DFT results

* cubic CaSe(100)/delafossite CuCrO$_2$(1$\bar{1}$02): r2SCAN+rVV10 separation work 0.637 J m⁻², minimum distance across the interface d$_{min}$ 2.60 Å, interface dipole -0.439 eV
* cubic RbCl(110)/rhombohedral RbTmO$_2$(0001): r2SCAN+rVV10 separation work 0.162 J m⁻², minimum distance across the interface d$_{min}$ 3.41 Å, interface dipole 0.205 eV
* 1L-MoSe$_2$/1L-WS$_2$: r2SCAN+rVV10 with HSE06 band edges E$_c$(top layer) - E$_c$(bottom layer) -0.0258 eV
* Pm-3m YPt3(100) on Fm-3m MgO(100): r2SCAN+rVV10 with HSE06 band edges (remark: this method failed a lab check: a barrier's change between two metals on one substrate) electron injection barrier 3.54 eV, hole injection barrier 3.15 eV
* Fm-3m NaBr(110) on Immm Sr2PdO3(001), fit 2: r2SCAN+rVV10 with HSE06 band edges E$_v$(film) - E$_v$(substrate) -2.09 eV, E$_c$(film) - E$_c$(substrate) 1.21 eV
* Ni(001)/Zr-terminated orthorhombic perovskite-structured CaZrO$_3$(010): r2SCAN+rVV10 with HSE06 band edges electron injection barrier 2.44 eV
* ZrNBr on MoO3: r2SCAN+rVV10 (remark: unreliable, as it has next to no gap) interlayer binding energy 9.34 meV/Å^2, interlayer distance 3.05 Å, interface dipole -0.212 eV
* tetragonal ZrO$_2$(001) grown on β-TeO$_3$(01$\bar{1}$2): r2SCAN+rVV10 with HSE06 band edges E$_v$(film) - E$_v$(substrate) 1.09 eV, E$_c$(film) - E$_c$(substrate) 3.64 eV